DFT results

scandium zirconate (Sc₄Zr₃O₁₂) (P1) by r2SCAN (remark: signs depend on the cell's orientation) → second-order nonlinear coefficient d12 0.05 pm/V, second-order nonlinear coefficient d33 -0.04 pm/V, second-order nonlinear coefficient d14 0.04 pm/V, second-order nonlinear coefficient d32 0.02 pm/V
K3ScSi2O7 (P63/mmc), holes by HSE06 + SOC → absolute Seebeck coefficient S(T = 900 K) at doping level N = 1e+18 cm⁻³ 758 μV K⁻¹, absolute Seebeck coefficient S(T = 900 K) at doping level N = 1e+19 cm⁻³ 560 μV K⁻¹, absolute Seebeck coefficient S(T = 900 K) at doping level N = 1e+20 cm⁻³ 363 μV K⁻¹, absolute Seebeck coefficient S(T = 900 K) at doping level N = 1e+21 cm⁻³ 184 μV K⁻¹
Mg(HSeO3)2 (P21/c) by r2SCAN → bandgap temperature coefficient dE_g/dT at 300 K -1.18 meV/K, zero-point renormalisation (ZPR) of E_g -781 meV, band-gap renormalisation ΔE_g at T = 300 K -988 meV, thermal shift of the energy gap on going from 0 to 300 K -207 meV, directionally averaged high-frequency permittivity 2.90
triclinic Ca₂P₂O₇·2H₂O, conduction electrons by HSE06 + SOC → absolute Seebeck coefficient S(T = 300 K) at doping level N = 1e+18 cm⁻³ -412 μV K⁻¹, absolute Seebeck coefficient S(T = 300 K) at doping level N = 1e+19 cm⁻³ -221 μV K⁻¹, absolute Seebeck coefficient S(T = 300 K) at doping level N = 1e+20 cm⁻³ -73 μV K⁻¹
NH₄AgMoS₄ (I4̄), conduction electrons by HSE06 + SOC → peak τ-scaled power factor σS²/τ at 300 K 8.3 ×10¹⁰ W/(m K² s), peak τ-scaled power factor σS²/τ at 600 K 24 ×10¹⁰ W/(m K² s), peak τ-scaled power factor σS²/τ at 900 K 33 ×10¹⁰ W/(m K² s)
AuAlCr₄S₈ (F4̄3m), 300 K by r2SCAN → 100 × F_cubic/F_harmonic at classical thermal displacements 17, percentage share of four-phonon interactions in the scattering of heat-conducting phonons 17, coherences' conductivity κ_C as a percentage of total lattice thermal conductivity 4
calcium nitride fluoride (Ca₂NF) (Fd3̄m) by r2SCAN → one-dimensional rms displacement of Ca atoms at 298 K 0.080 Å, one-dimensional rms displacement of N atoms at 298 K 0.081 Å, one-dimensional rms displacement of F atoms at 298 K 0.126 Å
Ca₃ZnGe₅O₁₄ (P321) by r2SCAN (remark: signs depend on the cell's orientation) → piezoelectric constant e11 -0.11 C m⁻², piezoelectric constant e14 0.13 C m⁻²
nickel(II) selenite (NiSeO₃) (Pnma) by r2SCAN+U → per cent change in a-axis length for a unit-cell volume change of 1 per cent 0.37, per cent change in b-axis length for a unit-cell volume change of 1 per cent 0.40, percent c-axis strain at 1% volumetric strain 0.23
SnP₂S₆ (R3) by r2SCAN+rVV10 → mean phonon frequency ⟨ω⟩ for Sn atoms 128 cm-1, mean phonon frequency ⟨ω⟩ for P atoms 406 cm-1, mean phonon frequency ⟨ω⟩ for S atoms 246 cm-1
β-hafnium nitride iodide by r2SCAN+rVV10 and r2SCAN → centre of the most intense infrared absorption band 463 cm-1, infrared intensity I_IR of the strongest IR-active phonon 2071 km/mol, IR intensity summed over all modes 2549 km/mol, largest ω_LO among the polar modes 664 cm-1
BaAu₂GeS₄ (I222), 300 K by r2SCAN+rVV10 → phonon thermal conductivity 1.4 W m-1 K-1, monoisotopic lattice thermal conductivity 1.4 W m-1 K-1, κ_ph with boundary scattering for 100 nm grains 1.1 W m-1 K-1, lattice thermal diffusivity α_L 0.93 mm²/s, isochoric heat capacity Cv 1.54 MJ/(m³ K), heat-capacity-weighted relative anharmonic linewidth (% of phonon frequency) 3.3
molybdenum(IV) telluride (MoTe₂) (P6̄m2) by HSE06 + SOC → S_undoped(600 K) with DOS scattering 353 μV K⁻¹, S_undoped(900 K) with DOS scattering 189 μV K⁻¹
Ge2SeS (Pmc21) by r2SCAN+rVV10 and r2SCAN → centre of the most intense infrared absorption band 223 cm-1, infrared intensity I_IR of the strongest IR-active phonon 334 km/mol, IR intensity summed over all modes 1606 km/mol, largest ω_LO among the polar modes 323 cm-1
Ga₄BiAs₃ (Amm2) by r2SCAN+rVV10 → nearest-neighbour bond length d(Ga–As) 2.43 Å, nearest-neighbour bond length d(Ga–Bi) 2.62 Å
ErTaO4 (P2/c) by r2SCAN → average self-force constant of Er 225 N/m, average self-force constant of Ta 595 N/m, average self-force constant of O 239 N/m
BiInTe₂ (R3m), conduction electrons by HSE06 + SOC → peak τ-scaled power factor σS²/τ at 300 K 17 ×10¹⁰ W/(m K² s), peak τ-scaled power factor σS²/τ at 600 K 57 ×10¹⁰ W/(m K² s), peak τ-scaled power factor σS²/τ at 900 K 89 ×10¹⁰ W/(m K² s)
CuCd₂InS₄ (I4̄2m) by r2SCAN → average volume per atom 23.2 Å³/atom
caesium guanidinate (CH₄CsN₃) (Pnma) by r2SCAN+rVV10 → square root of the a-axis mean-square displacement of N at 298 K 0.229 Å, rms displacement of N along the b axis at 298 K 0.124 Å, square root of the c-axis mean-square displacement (MSD) of N at 298 K 0.213 Å, square root of the a-axis mean-square displacement of H at 298 K 0.215 Å, rms displacement of H along the b axis at 298 K 0.167 Å, square root of the c-axis mean-square displacement (MSD) of H at 298 K 0.214 Å
ScAgGe (P6̄2m), holes in the valence band by HSE06 + SOC → absolute Seebeck coefficient S(T = 300 K) at doping level N = 1e+18 cm⁻³ -22 μV K⁻¹, absolute Seebeck coefficient S(T = 300 K) at doping level N = 1e+19 cm⁻³ -21 μV K⁻¹, absolute Seebeck coefficient S(T = 300 K) at doping level N = 1e+20 cm⁻³ -16 μV K⁻¹, absolute Seebeck coefficient S(T = 300 K) at doping level N = 1e+21 cm⁻³ 28 μV K⁻¹
Ag6ZnF8 (R-3) by r2SCAN → enthalpy of formation -1.43 eV per atom
Ag₃TaTe₂Se₂ (Cmm2) by r2SCAN + SOC → σ_aa/τ at zero doping and T = 900 K 0.0013 ×10¹⁸ per Ω m s, undoped electrical conductivity over relaxation time along the b axis at 900 K 0.0011 ×10¹⁸ per Ω m s, relaxation-time-normalized electrical conductivity of the undoped crystal parallel to the c axis at 900 K 0.00092 ×10¹⁸ per Ω m s
TaTeO₅ (P1) by r2SCAN (remark: signs depend on the cell's orientation) → piezoelectric constant e21 -0.01 C m⁻², piezoelectric constant e22 -1.22 C m⁻², piezoelectric constant e23 -1.08 C m⁻², piezoelectric constant e24 0.53 C m⁻², piezoelectric constant e25 -0.47 C m⁻², piezoelectric constant e26 0.38 C m⁻²
Ca₄In₂N (I4₁/amd), holes in the valence band by r2SCAN + SOC (remark: The undoped crystal's own electrons and holes change the coefficient by 10 μV/K or more up to 10²⁰ per cm³ at 300 K, up to 10²¹ at 600 K and up to 10²¹ at 900 K, and the second set's often at heavier doping and lower temperature too. Those values hang on the overlap, and on giving electrons and holes the same relaxation time. r2SCAN can close a real gap. HSE06 gives these bands no gap) → absolute Seebeck coefficient S(T = 900 K) at doping level N = 1e+18 cm⁻³ 30 μV K⁻¹, absolute Seebeck coefficient S(T = 900 K) at doping level N = 1e+19 cm⁻³ 30 μV K⁻¹, absolute Seebeck coefficient S(T = 900 K) at doping level N = 1e+20 cm⁻³ 30 μV K⁻¹, absolute Seebeck coefficient S(T = 900 K) at doping level N = 1e+21 cm⁻³ 28 μV K⁻¹